formula & case & functional & remark & ¹⁷O QCC (C_Q) [MHz] \\
\hline
InGaZnO4 (amorphous, quench rate = 3 K/ps) & O atom (bonded to 2 In, 1 Ga and 1 Zn; 3.23 Å from the defect) at an O vacancy (charge 0; the missing O was bonded to 1 Ga and 2 Zn; nearest metals Zn at 1.5 Å, Ga at 1.7 Å, Zn at 1.9 Å, Zn at 3.2 Å and Zn at 3.5 Å) & HSE06 on r2SCAN geometries & such values missed their lab check; a learned potential made the glass & 2.80 \\